## interstitial O near the interface of amorphous SiO2 on amorphous InGaZnO4 (model 2), 4.0 Å into the amorphous InGaZnO4 from interface 2, bonded to 2 In + 1 Zn at charge +1, bonded to 2 In + 1 Zn at charge -2
DFT (r2SCAN) results
remark: one site in one model; a metastable level in HSE06; the glass itself may hold the carrier; the defect moves or rebonds away from this site; not converged with the cell's size; its depth differs with its charge; the same calculation in HSE06 missed its lab check
ε(0/-1) − E_VBM, a-InGaZnO4: 1.46 eV
ε(-1/-2) − E_VBM, a-InGaZnO4: 0.47 eV